Computed values

CdCuAgSiSe4 (I-4) was studied in WC, where its average electron effective mass equals 0.07 m_0.
Na5RbH6 (P-62m) was studied in RS-DDH, where its calculated VBM–CBM gap equals 4.54 eV.
Within PET-MAD-S 1.6+D3(BJ) (machine-learned potential), Cd4HgSe2Te3 (R3m) is found to have a VRH shear modulus G of 13.15 GPa, an isotropic Young's modulus in the Voigt–Reuss–Hill (VRH) scheme of 35.83 GPa, a C11 of 64.98 GPa, a C12 of 33.60 GPa, a C13 of 30.93 GPa and a C33 of 68.54 GPa.
Within DFT-r2SCAN, AlCu2Ba (R-3m) is found to have a mean density of states in a window of roughly ±0.2 eV centred on E_F of 0.495 states/eV per atom, a mean magnitude of the group velocity on the Fermi surface of 5.971 10⁵ m/s, an unscreened plasma energy averaged over polarisation directions of 5.192 eV, a basal-plane Drude plasma energy ħω_p of 6.135 eV, an ω_p ∥ c of 2.365 eV and a ρ_0λ averaged over transport directions of 14.20 10⁻¹⁶ Ω m².
Sr2FeTaO6 (Fm-3m) was studied in PBEsol+U (remark: not the ground state), where its net spin moment equals 0.50 μB/atom.
SrAs2Se2S2 (P1) was studied in AM05 (remark: doubtful: it includes the strain energy of another functional's geometry), where its E_mix (ref. SrAs2S4 and SrAs2Se4, both P1) equals -4.130 meV per atom.
SrMgS2O8 (R-3) (+1.5% biaxial strain in the (0001) plane) was studied in DFT-r2SCAN, where its frequency of the lowest Γ-point optical mode (negative values denote imaginary frequencies) equals 94.89 cm^-1.
InPd3 (Pm-3m) (under uniaxial strain of +2% in the [001] direction) was studied in DFT-PBEsol, where its frequency of the lowest Γ-point optical mode (negative values denote imaginary frequencies) equals 118.8 cm^-1.
BiNiTe (Pmn21) was studied in SevenNet-0 (machine-learned potential), where its volume equals 23.5 Å3/atom.
Within DFT-PBEsol, Sn2Pb3S4Se (R3m) (biaxially strained by +1.6% in the (0001) plane) is found to have an energy difference ΔE with respect to the unstrained lattice of 3.167 meV per atom and an average of the two in-plane principal stresses (tension taken as positive) of 1.215 GPa.
Ba5N2S2 (C2/m) was studied in DFT-r2SCAN, where its volume equals 30.0 Å3/atom.
Within DFT-PBEsol, GaPtSr (P-6m2) is found to have a C13 of 43.08 GPa, a C33 of 58.83 GPa, a C44 of 22.26 GPa, an unscreened plasma energy averaged over polarisation directions of 5.343 eV, a basal-plane Drude plasma energy ħω_p of 5.916 eV and an ω_p ∥ c of 3.954 eV.
MoLi2OF5 (Cm) was studied in DFT-HSE06, where its volume equals 10.8 Å3/atom.
PoGa2S4 (I4/m) (biaxially strained by +1.2% in the (001) plane) was studied in DFT-r2SCAN, where its relative change in the (001) interplanar spacing equals -0.217 %.
Within r2SCAN+rVV10, Ga3Ni4Mn (R-3m) is found to have a ΔE_f of -0.39 eV per atom.
HfMgN2 (R-3m) (pressurized to 10 GPa) was studied in DFT-PBEsol (remark: without LO-TO splitting), where its highest-frequency Γ mode without LO–TO splitting equals 679 cm^-1.
Within AM05, TiAg2Cl6 (R-3) is found to have a calculated VBM–CBM gap of 1.38 eV.
Zr3CN (R32) was studied in LAK (remark: doubtful: it includes the strain energy of another functional's geometry), where its ΔE_f equals -1.09 eV per atom.
Within DFT-r2SCAN, CuAlTi2 (P4/mmm) (remark: doubtful: a missing or small moment may come from starting with too little spin, or none; without LO-TO splitting) is found to have a highest-frequency Γ mode without LO–TO splitting of 368 cm^-1.
Within DFT (LDA), ZnLuPO (R-3m) is found to have a volume of 15.0 Å3/atom.
Cu3Ir2Pt (P-6m2) was studied in DFT-HSE06, where its volume equals 13.4 Å3/atom.
Within DFT-r2SCAN, PbSnCa6NF (F-43m) is found to have a unit cell dimension a of 9.803 Å, a density of 4.226 g/cm^3 and an average nearest-neighbor distance ⟨d_NN⟩ of 2.600 Å.
Within DFT-PBEsol, XA-type AlFeMn2 (remark: doubtful) is found to have a bulk modulus of 175 GPa.
CuY (P63/mmc) was studied in DFT-PBEsol, where its mean density of states in a window of roughly ±0.2 eV centred on E_F equals 1.200 states/eV per atom and its mean magnitude of the group velocity on the Fermi surface equals 2.336 10⁵ m/s.